Calculated properties

Within r2SCAN, a self-trapped hole (STH) in antifluorite Mg2Ge (No. 225) (remark: no self-trapped carrier was found) is found to have a trapping energy of 0.00 eV.
Within r2SCAN, a (111)-oriented surface of L21 Co2TaAl (outermost layer half a layer of Al, subsurface Co) is found to have a Δz of surface Al (positive away from the slab center) of -0.15 Å.
Within r2SCAN, a (010)-oriented surface of BaNb2O6 (No. 20) (outermost layer 4 O, subsurface 2 O, from the bulk band edges) is found to have an electron affinity χ of 2.81 eV.
The (111) surface of InVF4 (C2/c) (ending in F over F, F, F and In2V2) was studied in r2SCAN+U, where its γ_avg equals 0.43 J m-2 and its mean direction-averaged surface stress (tensile positive) equals 0.0 N/m.
Within HSE06, Dy on Hg's site in HgIn4As4Se (R3m) (remark: 4f levels left out) is found to have a (0/+1) thermodynamic transition level above the valence band edge of 0.30 eV and a (0/+1) thermodynamic transition level below the conduction band edge of 0.00 eV.
A (001)-oriented surface of CuMg2V2O8 (No. 14) (outermost layer O (out of VO), subsurface O, V (out of VO) and Mg, from the bulk band edges) was studied in r2SCAN, where its electron affinity χ equals 6.60 eV.
Within r2SCAN, an isolated Fe solute atom in CaIrZn3 (No. 129) (remark: it replaces Zn) is found to have an enthalpy of solution at saturation of 0.92 eV, a volume change of -2.1 Å³ per solute atom and an impurity moment μ_imp of 3.1 μ_B.
Within r2SCAN+rVV10, a (011)-oriented surface of Sc3Sb2Te (No. 71) (outermost layer half a layer of Te, subsurface Sc) is found to have a Δz of surface Te (positive away from the slab center) of 0.13 Å.